DFT results

We ran OFR2 on PbCdSTe [R3m] ((0001) plane strained biaxially by -3%) (remark: doubtful: the gap is so narrow that the bands may be crossed or inverted) and found that its calculated lowest direct bandgap is 0.668 eV.
When GaB2As3 [P63mc] (+1% biaxial strain in the (0001) plane, other dimensions held) is calculated with HSE, the calculated lowest direct bandgap is 0.856 eV.
We ran HSE on YAuSnS3 [Cmcm] (+1.5% (001) biaxial strain, out-of-plane dimension fixed) and found that its calculated lowest direct bandgap is 1.592 eV.
When CaLaAuSSe2 [Cmcm] (at p = 8 GPa) is calculated with WC, the calculated lowest direct bandgap is 1.241 eV.
We ran revPBE0 on Al6Se5S [P3m1] (at p = 0.5 GPa) and found that its calculated lowest direct bandgap is 3.900 eV.
When LaCdPS [R-3m] is calculated with B3PW91, the calculated lowest direct bandgap is 1.943 eV.
When C5FeSe5 [C2/c] is calculated with TPSSh, the calculated lowest direct bandgap is 2.353 eV.
We ran HSE on K2CuAuCl6 [I4/mmm] (+1.5% biaxial strain in the (001) plane, other dimensions held) and found that its calculated lowest direct bandgap is 1.345 eV, its energy difference ΔE with respect to the unstrained lattice is 0.386 meV/atom and its half-trace of the in-plane stress tensor (compression negative) is 0.474 GPa.
We ran B1WC on Ba3SrGe2O6 [P-3m1] (+1% biaxial strain in the (10-10) plane) and found that its calculated lowest direct bandgap is 3.140 eV.
We ran r²SCAN on AgZnF3 [Pm-3m] and found that its calculated lowest direct bandgap is 2.830 eV.
We ran GGA-PBEsol on CuGa4AlTe8 [P-42m] (-1.5% uniaxial strain parallel to [001]) and found that its calculated lowest direct bandgap is 0.172 eV.
We ran HSE on Sr4Hf4O11 [Amm2] and found that its calculated lowest direct bandgap is 1.765 eV and its median photon energy hν for optical transitions is 8.373 eV.
We ran HSE06@PBE on alpha-boron trioxide [P3_121] (-3% uniaxial strain parallel to [0001]) and found that its calculated lowest direct bandgap is 8.828 eV.
We ran HSE on high-temperature barium metasilicate ((100) plane strained biaxially by -1.2%) and found that its calculated lowest direct bandgap is 6.489 eV.
When Cs2InSb [P2_1/m] (+0.5% uniaxial strain parallel to [010]) is calculated with RS-DDH, the calculated lowest direct bandgap is 0.959 eV.
When AgSbS16F6 [C2/c] is calculated with GGA-PBEsol, the calculated lowest direct bandgap is 2.546 eV.
We ran r²SCAN on Mg3Zn3S5Se [P1] (-2.4% uniaxial strain parallel to [100]) and found that its calculated lowest direct bandgap is 3.156 eV.
When MgZn3SeTe3 [P3m1] is calculated with HSE, the calculated lowest direct bandgap is 1.609 eV and the hole effective mass (harmonic mean over directions) is 0.317 m₀.
We ran TPSS on ordered Sn0.2Si0.8C [Cm] and found that its calculated lowest direct bandgap is 1.293 eV.
We ran HSE06+D3(BJ) on ZrSnSSe3 [Cm] ((100) plane strained biaxially by +0.8%) (remark: doubtful) and found that its calculated lowest direct bandgap is 0.607 eV.
We ran HSE on HfFeRhAl [F-43m] and found that its calculated lowest direct bandgap is 1.095 eV.
When MgGa2SiO6 [R3] is calculated with HSE, the calculated lowest direct bandgap is 5.729 eV and the median photon energy hν for optical transitions is 13.51 eV.
When NaBeSb [P4/nmm] is calculated with PBE0, the calculated lowest direct bandgap is 1.703 eV.
When InGaAlSb3 [Cm] (under uniaxial strain of +3% in the [001] direction, other dimensions fixed) is calculated with r²SCAN+D3(BJ)-ATM, the calculated lowest direct bandgap is 0.453 eV.
We ran r²SCAN on MgRh2S4 [Fd-3m] (using the MnRh2S4 cell parameters) and found that its calculated lowest direct bandgap is 1.201 eV.
When K4AuCuAsP [Cm] is calculated with HSE, the calculated lowest direct bandgap is 1.829 eV and the hole effective mass (harmonic mean over directions) is 1.482 m₀.
We ran TPSSh on Rb2SbSeCl5 [I4mm] (+1.12% shear strain between [110] and [001]) and found that its calculated lowest direct bandgap is 1.093 eV, its energy difference ΔE with respect to the unstrained lattice is 0.032 meV/atom and its shearing stress (τ) is 0.055 GPa.
We ran r²SCAN on ordered Ba0.8Ca0.2Te [R-3m] and found that its calculated lowest direct bandgap is 2.395 eV.
We ran HSE06+D3 on Hf2SnS5Se [P3m1] ((0001) plane strained biaxially by +1.5%) and found that its calculated lowest direct bandgap is 2.298 eV, its hole effective mass (harmonic mean over directions) is 0.335 m₀, its energy difference ΔE with respect to the unstrained lattice is 4.993 meV/atom and its half-trace of the in-plane stress tensor (compression negative) is 2.313 GPa.
When YNbS4 [I4_1/a] is calculated with GGA-PBEsol, the calculated lowest direct bandgap is 0.770 eV.
When InGa2BN4 [P-4m2] is calculated with N12-SX, the calculated lowest direct bandgap is 2.508 eV.
When Hf2TiSSe5 [P3m1] ((0001) plane strained biaxially by +1%) is calculated with r²SCAN, the calculated lowest direct bandgap is 0.409 eV.